First-principles data

crystal  space group  case  theory  electronic DOS in a window of about ±0.4 eV centered on the Fermi energy [states/eV per atom]
intermetallic Sr2ZnIn2  C2/m, monoclinic  -  BEEF-vdW  0.677
intermetallic WMoRh2  Pmm2, orthorhombic  neutral missing Rh atom (site 2 of 2), supercell size: 32 atoms  r2SCAN+SOC  0.778
intermetallic CaAg2  Imma, orthorhombic  Hf incorporated on the Ca sublattice, 1 of 8 replaced  DFT-LDA  0.517
Sc5Sb3S  P63/mcm  In substituting for Sc (8-fold site), 5% In  r2SCAN meta-GGA  0.672
intermetallic Pd2AuCu9  P4/mmm, tetragonal  -  r2SCAN meta-GGA  0.281
intermetallic Ir7Cu  Fm-3m, cubic  Au incorporated on the Cu sublattice, 1 of 4 replaced  TM  1.194
intermetallic Mg2Pd3Sn2  R3m, rhombohedral  Ag incorporated on the Pd sublattice (site 2 of 3), 1 of 12 replaced  HSE06 hybrid DFT  0.321
Ag6SnSb  P4/mmm  neutral Sn vacancy, 32-atom cell  HSE06 hybrid DFT  0.255